| Crystal | Symmetry | System | Functional | Remark | Result |
|---|---|---|---|---|---|
| CoPtNiSi3 | R3m | - | r2SCAN meta-GGA | - | density of states within about 0.2 eV of the Fermi level 0.480 states/eV per atom |
| Ti2IrSi2(100) | P4/mbm | 12.2 Å film | SevenNet-0 (machine-learned potential) | - | surface energy 1.82 J/m² |
| Ni2PtF8(001) | C2/m | 4.2 Å film | PBEsol+SOC | not the ground state | largest spin moment on one atom 1.609 μB; largest orbital moment on one atom, in size 0.156 μB |
| V4Cr2Mn3 | P-3m1 | - | HSEsol | - | density of states within about 0.4 eV of the Fermi level 0.419 states/eV per atom |
| Pd4AuIn3 | P4/mmm | - | DFT-LDA | - | density of states within about 0.4 eV of the Fermi level 0.379 states/eV per atom |
| Cs2KNiF6 | Fm-3m | (110) surface, 12.5 Å film | HSE06 hybrid DFT | doubtful | theoretical band gap 0.89 eV |
| As2Te3 | C2/m | - | PET-MAD-S 1.6+D3(BJ) (machine-learned potential) | - | shear modulus (Hill average) 20.38 GPa; Young's modulus (Hill average) 51.45 GPa; Poisson's ratio (Hill average) 0.262 |
| VMo2(001) | Cmcm | 13.0 Å film | HSE06 hybrid DFT | doubtful: it includes the strain energy of another functional's geometry | surface energy 3.22 J/m² |
| Co3Ga2SnGe | C2/c | - | HSE06 hybrid DFT | doubtful: it includes the strain energy of another functional's geometry | formation energy -0.03 eV per atom |
| Heusler ScCu2Ga(110) | - | 6.5 Å film | r2SCAN meta-GGA | - | surface energy 1.49 J/m² |
| Mg3PtAl3Ge2(10-10) | P-62m | 17.5 Å film | r2SCAN meta-GGA | - | surface energy 0.96 J/m² |
| Al2Se5 | C2/m | 2D form, 2 layers | r2SCAN+D3(BJ) | - | ionization energy 5.58 eV |
| Fe3Co2 | I4/mmm | (001) surface, 14.1 Å film | DFT-LDA | doubtful: it includes the strain energy of another functional's geometry | surface energy 3.26 J/m² |
| Co8Al3B | P422 | - | MACE-MPA-0 (machine-learned potential) | - | formation energy -0.01 eV per atom |
| Y2Pt(001) | Pnma | 13.1 Å film | HSE06 hybrid DFT | - | work function 2.72 eV |
| CoNi3Cu2Al6 | Amm2 | - | DFT (PBEsol) | - | density of states within about 0.4 eV of the Fermi level 0.392 states/eV per atom |
| Ti2Ta2Ru3Cu | R3m | (11-20) surface, 10.9 Å film | r2SCAN meta-GGA | - | mean distance to the nearest neighbour 2.604 Å; distance between the film's outermost nuclei 8.964 Å; shortest distance between two atoms 2.464 Å |
| Nb2MnSi2 | P4/mbm | Ge at the Si position, 1 in 12 | r2SCAN meta-GGA | not the ground state | density of states within about 0.4 eV of the Fermi level 0.420 states/eV per atom; spin polarisation near the Fermi level 30.11 %; net spin moment of the cell 18.15 μB; largest spin moment on one atom 3.474 μB |
| RuRh2Ga3 | P-3m1 | - | SevenNet-l3i5 (machine-learned potential) | - | volume 14.0 Å³ per atom |
| ThCr2Si2-type HoFe2Si2 | I4/mmm | (100) surface, 3.9 Å film | MACE-MPA-0 (machine-learned potential) | - | surface energy 2.00 J/m² |
| SiP2O7 | P21/c | Ga at the Si position, 1 in 4 | HSE06 hybrid DFT | doubtful: it includes the strain energy of another functional's geometry | substitution energy 5.11 eV |
| Sc4Co6InGa | P-3m1 | - | PBEsol+SOC | - | theoretical band gap 0.00 eV |
| NbIr2(001) | I41/amd | 12.0 Å film | DFT-LDA | doubtful: it includes the strain energy of another functional's geometry | surface energy 3.65 J/m² |
| Sc4TiIr5 | P4/mmm | - | DFT (PBEsol) | - | density of states within about 0.4 eV of the Fermi level 0.459 states/eV per atom |